PBE0-D3(BJ) gives gaseous [YF3]2 a dipole moment μ of 0.01 D, an ε_HOMO of -10.81 eV, a theoretical HOMO/LUMO gap, ΔEH-L of 9.02 eV, a ZPVE of 30.1 kJ/mol, a S° at T = 298 K of 451 J/(mol K) and a harmonic vibrational frequency of the most intense IR band of 599 cm^-1.
ωB97M-V without VV10//ωB97X-D3(BJ) predicts that gaseous HfCl2(OH) (name: dichloro(hydroxo)hafnium) has a molecular dipole moment of 2.75 D.
PBE0-D3(BJ) predicts that gaseous AlH2(OSiMe3) has a dipole moment μ of 0.51 D, an ε_HOMO of -7.83 eV, a theoretical HOMO/LUMO gap, ΔEH-L of 6.77 eV, a ZPVE of 337.5 kJ/mol, a S° at T = 298 K of 435 J/(mol K) and a harmonic vibrational frequency of the most intense IR band of 1106 cm^-1.
scalar-relativistic r2SCAN gives a free pair of neutral fluorine and germanium atoms (lowest electronic state found, positive when Ge carries the partial positive charge) an electric dipole moment at an internuclear distance of 0.15 Å of 1.65 D, an electric dipole moment at an internuclear distance of 0.2 Å of -5.03 D, an electric dipole moment at an internuclear distance of 0.25 Å of -4.26 D, an electric dipole moment at an internuclear distance of 0.3 Å of -1.68 D, an electric dipole moment at an internuclear distance of 0.35 Å of -0.67 D and an electric dipole moment at an internuclear distance of 0.4 Å of 0.39 D.
scalar-relativistic r2SCAN predicts that an isolated pair of neutral V and Pt atoms (lowest electronic state found, positive if the Pt end is positive) has an electric dipole moment at an internuclear distance of 1.3 Å of 0.37 D, an electric dipole moment at an internuclear distance of 1.4 Å of 0.06 D, an electric dipole moment at an internuclear distance of 1.5 Å of -0.23 D, an electric dipole moment at an internuclear distance of 1.6 Å of -0.55 D, an electric dipole moment at an internuclear distance of 1.8 Å of -1.54 D and an electric dipole moment at an internuclear distance of 2 Å of -2.95 D.
scalar-relativistic r2SCAN predicts that a free pair of neutral vanadium and tungsten atoms (lowest electronic state found, positive when W carries the partial positive charge) has an electric dipole moment at an internuclear distance of 0.3 Å of -0.38 D, an electric dipole moment at an internuclear distance of 0.35 Å of 0.61 D, an electric dipole moment at an internuclear distance of 0.4 Å of 0.74 D, an electric dipole moment at an internuclear distance of 0.45 Å of -2.39 D, an electric dipole moment at an internuclear distance of 0.5 Å of 1.99 D and an electric dipole moment at an internuclear distance of 0.6 Å of 4.05 D.
ωB97X-D3(BJ) gives gaseous Si(OH)3(NHC6H5) a molecular dipole moment of 0.90 D.
scalar-relativistic r2SCAN predicts that a free pair of neutral chromium and rubidium atoms (lowest electronic state found, positive when Rb carries the partial positive charge) has an electric dipole moment at an internuclear distance of 1.2 Å of -0.34 D, an electric dipole moment at an internuclear distance of 1.3 Å of -0.19 D, an electric dipole moment at an internuclear distance of 1.4 Å of 0.27 D, an electric dipole moment at an internuclear distance of 1.5 Å of 5.00 D, an electric dipole moment at an internuclear distance of 1.6 Å of 5.26 D and an electric dipole moment at an internuclear distance of 1.8 Å of 5.54 D.
scalar-relativistic r2SCAN predicts that a free pair of neutral lithium and oxygen atoms (lowest electronic state found, positive when O carries the partial positive charge) has an electric dipole moment at an internuclear distance of 1.2 Å of -4.09 D and an electric dipole moment at an internuclear distance of 1.3 Å of -4.50 D.
scalar-relativistic r2SCAN predicts that a free pair of neutral hydrogen and strontium atoms (lowest electronic state found, positive when Sr carries the partial positive charge) has an electric dipole moment at an internuclear distance of 1.2 Å of 1.21 D, an electric dipole moment at an internuclear distance of 1.3 Å of 1.31 D, an electric dipole moment at an internuclear distance of 1.4 Å of 1.42 D, an electric dipole moment at an internuclear distance of 1.5 Å of 1.56 D and an electric dipole moment at an internuclear distance of 1.6 Å of 1.74 D.
PBE0-D3(BJ) predicts that gaseous AuMe(OH2) has a dipole moment μ of 4.27 D, an ε_HOMO of -6.50 eV, a theoretical HOMO/LUMO gap, ΔEH-L of 5.38 eV, a ZPVE of 159.2 kJ/mol, a S° at T = 298 K of 332 J/(mol K) and a harmonic vibrational frequency of the most intense IR band of 471 cm^-1.
scalar-relativistic r2SCAN gives a free pair of neutral chromium and antimony atoms (lowest electronic state found, positive when Sb carries the partial positive charge) an electric dipole moment at an internuclear distance of 0.7 Å of 0.77 D, an electric dipole moment at an internuclear distance of 0.8 Å of -2.81 D, an electric dipole moment at an internuclear distance of 0.9 Å of -3.49 D, an electric dipole moment at an internuclear distance of 1 Å of -3.43 D, an electric dipole moment at an internuclear distance of 1.1 Å of -2.43 D and an electric dipole moment at an internuclear distance of 1.2 Å of -1.38 D.
PBE0-D3(BJ) predicts that gaseous AsH2 has a dipole moment μ of 0.19 D, an ε_HOMO of -6.86 eV, a theoretical HOMO/LUMO gap, ΔEH-L of 3.76 eV, a ZPVE of 32.2 kJ/mol, a S° at T = 298 K of 225 J/(mol K) and a harmonic vibrational frequency of the most intense IR band of 2194 cm^-1.
ωB97X-D3(BJ) predicts that gaseous Ru(OC6H5)(C2H5)(CO)2 has a molecular dipole moment of 2.91 D.
ωB97M-V without VV10//ωB97X-D3(BJ) gives gaseous iPrNH2 (name: isopropylamine) a molecular dipole moment of 1.28 D and a mean static electronic polarisability of 7.56 Å3.
PBE0-D3(BJ) predicts that gaseous AuCl(PH3) has a dipole moment μ of 7.23 D, an ε_HOMO of -7.49 eV, a theoretical HOMO/LUMO gap, ΔEH-L of 6.47 eV, a ZPVE of 76.0 kJ/mol, a S° at T = 298 K of 315 J/(mol K) and a harmonic vibrational frequency of the most intense IR band of 1019 cm^-1.
PBE0-D3(BJ) gives gaseous GaMe2(GeH3) a dipole moment μ of 1.43 D, an ε_HOMO of -7.04 eV, a theoretical HOMO/LUMO gap, ΔEH-L of 5.71 eV, a ZPVE of 246.1 kJ/mol, a S° at T = 298 K of 420 J/(mol K) and a harmonic vibrational frequency of the most intense IR band of 771 cm^-1.
PBE0-D3(BJ) predicts that gaseous TaEtCl4 has a dipole moment μ of 1.70 D, an ε_HOMO of -8.38 eV, a theoretical HOMO/LUMO gap, ΔEH-L of 5.21 eV, a ZPVE of 183.9 kJ/mol, a S° at T = 298 K of 447 J/(mol K) and a harmonic vibrational frequency of the most intense IR band of 365 cm^-1.
ωB97X-D3(BJ) predicts that gaseous MoH2(SiH3)Cp has a molecular dipole moment of 2.17 D.
ωB97M-V without VV10//ωB97X-D3(BJ) gives gaseous TaCl3Br2 (name: dibromotrichlorotantalum) a molecular dipole moment of 0.18 D.
ωB97M-V without VV10//ωB97X-D3(BJ) predicts that gaseous GeH2(OH) (name: dihydrido(hydroxo)germanium) has a molecular dipole moment of 1.44 D.
PBE0-D3(BJ) predicts that gaseous LaCp2(NHtBu) has a dipole moment μ of 1.25 D, an ε_HOMO of -5.98 eV, a theoretical HOMO/LUMO gap, ΔEH-L of 4.75 eV, a ZPVE of 795.9 kJ/mol, a S° at T = 298 K of 576 J/(mol K) and a harmonic vibrational frequency of the most intense IR band of 782 cm^-1.
scalar-relativistic r2SCAN predicts that a free pair of neutral boron and silver atoms (lowest electronic state found, positive when Ag carries the partial positive charge) has an electric dipole moment at an internuclear distance of 0.4 Å of -0.45 D, an electric dipole moment at an internuclear distance of 0.45 Å of -0.78 D, an electric dipole moment at an internuclear distance of 0.5 Å of -1.04 D, an electric dipole moment at an internuclear distance of 0.6 Å of -2.47 D, an electric dipole moment at an internuclear distance of 0.7 Å of -2.71 D and an electric dipole moment at an internuclear distance of 0.8 Å of -2.39 D.
scalar-relativistic r2SCAN gives an isolated pair of neutral Ti and Ag atoms (lowest electronic state found, positive if the Ag end is positive) an electric dipole moment at an internuclear distance of 0.25 Å of 0.60 D, an electric dipole moment at an internuclear distance of 0.3 Å of 1.23 D, an electric dipole moment at an internuclear distance of 0.35 Å of 1.29 D, an electric dipole moment at an internuclear distance of 0.4 Å of 1.50 D, an electric dipole moment at an internuclear distance of 0.45 Å of 2.07 D and an electric dipole moment at an internuclear distance of 0.5 Å of -2.94 D.